At the r2SCAN+U level, Rb2Ni2Se3O9 (space group #160) shows an average volume per atom of 15 Å^3/atom. According to r2SCANh, Nb2LaCsO7 (space group #123) has a formation energy per atom of -3.1 eV atom⁻¹.